Computed values

Crystal & Symmetry & Method & Remark & Energy of mixing from Ac and La in the Fm-3m structure [meV/atom] \\
\hline
LaAc & No. 123 & rev-vdW-DF2 & doubtful: it includes the strain energy of another functional's geometry & 9.273 \\